When Rb₂SnP₂ (No. 72) is calculated with HSE06, the computed VBM–CBM gap is 2.0 eV.
When Ni₄Al₃Si (No. 146) is calculated with r2SCAN, the computed VBM–CBM gap is 0.0 eV.
We ran HSE06 on Ca4Ta2O9 (P-3c1) and found that its computed VBM–CBM gap is 6.3 eV.
We ran r2SCAN on Li₂AcCu₉ (No. 166) and found that its computed VBM–CBM gap is 0.0 eV.